Calculated properties

compound; symmetry; case; theory; remark; result
NASICON-type sodium titanium phosphate; -; -; r²SCAN; -; "root mean square atomic displacement (O, ∥ c, 298 K) 0.104 Å; 298 K rms displacement ⟨u_⊥c²⟩^(1/2) of oxygen atoms 0.106 Å"
V3CrGaSe8; R3m; 600 K; r²SCAN; -; "single-grain lattice thermal conductivity κl (a axis, 100 nm grain) 1.9 W m-1 K-1; intragranular κ_lat along the b axis (grain size 100 nm) 1.9 W m-1 K-1; κL ∥ c (within one 100 nm grain) 1.8 W m-1 K-1"
W7Ti; Im-3m; -; r²SCAN; -; "mean phonon frequency ⟨ω⟩ for Ti atoms 289 1/cm; mean phonon frequency ⟨ω⟩ for W atoms 161 1/cm"
SnSc3O; Pm-3m; -; r²SCAN; "has imaginary modes; without LO-TO splitting"; highest optical phonon frequency at Γ 435 1/cm